AgMg2InS4 (space group Cm), (100) facet
functional: r²SCAN
remark: may be polar
surface energy: 0.6 J/m²